compound  space group  system  method  ionization potential [eV]
monoclinic Na(CH₄ON₂)Cl·H₂O(001) surface  C2, #5  top layer H, then O, from the bulk band edges  HSE06  6.9
monoclinic As₂Se₃(010) surface  P2₁/c, #14  top layer Se, then Se and As, from the bulk band edges  r2SCAN+rVV10  5.5
ZnP4O11  P-1  (010) surface, ending in half a plane of O over O, half a plane of O and P2O2, from the bulk band edges  HSE06  10.9
monoclinic CaS₃O₁₀(010) surface  P2₁/c, #14  top layer O (out of SO), then O, O, S (out of SO) and SO, from the bulk band edges  HSE06  10.0